MnCo2Al4 (R-3m), (0001) surface; DFT (r2SCAN); surface energy: 1.92 J/m^2
Sn3GaCo4 (10-14) surface (#146); DFT (r2SCAN); surface energy: 1.01 J/m^2
β-trilithium tantalate (010) surface; DFT (r2SCAN); surface energy: 0.74 J/m^2
Al2NbTi3 (10-12) surface (#164); DFT (r2SCAN); surface energy: 2.05 J/m^2
AlFe5Si4 (011) surface (#19); DFT (r2SCAN); surface energy: 2.04 J/m^2
Ca7Ge3N2 (110) surface (#65); DFT (r2SCAN); surface energy: 0.67 J/m^2
Sb2TeI (0001) surface (#166); r²SCAN+rVV10; surface energy: 0.15 J/m^2
BeZnO2 (120) surface (#33); DFT (r2SCAN); surface energy: 1.28 J/m^2
CaSr3S4 (010) surface (#65); r²SCAN+rVV10; surface energy: 0.58 J/m^2
Al2Cu9Y3 (012) surface (#71); DFT (r2SCAN) (remark: perhaps lowered by a distortion); surface energy: 1.42 J/m^2
CuHo3GeS7 (10-10) surface (#173); DFT (r2SCAN); surface energy: 0.68 J/m^2
Pt2Ca2Ge (111) surface (#15); DFT (r2SCAN); surface energy: 1.03 J/m^2
AlFeHf (100) surface (#38); DFT (r2SCAN); surface energy: 1.94 J/m^2
PdAg4Au4 (I4/mmm), (301) surface; DFT (r2SCAN); surface energy: 0.99 J/m^2
Pd4Ti5P4 (321) surface (#87); DFT (r2SCAN); surface energy: 1.64 J/m^2
cesium ruthenate(VI) (Cs2RuO4) (#62), (102) slab; DFT (r2SCAN); surface energy: 0.22 J/m^2